compound	case	method	remark	result
diffusive transport of fluorine along the Σ3[1-10](111) symmetric tilt GB in molybdenum (bcc)	-	DFT-PBEsol	the same calculation in r2SCAN missed its lab check	total activation energy for diffusion along [1-10] 0.88 eV; total activation energy for diffusion along [11-2] 0.88 eV; minimum activation energy over directions, referenced to bulk diffusion 0.23 eV; lowest grain-boundary diffusion activation energy relative to bulk, including the segregation energy -2.03 eV
gaseous [TaCl5]2	name: tantalum pentachloride dimer	ωB97M-V//ωB97X-D3(BJ)	-	Ta 5d component of the MO hosting the attached electron after geometry relaxation of the anion 70 %; Cl 3p component of the MO hosting the attached electron after geometry relaxation of the anion 24 %; contribution from outside the free atoms' occupied shells to the extra electron's orbital in the optimised anion 6 %; rms radius of the added electron's orbital at the anion equilibrium geometry 1.7 Å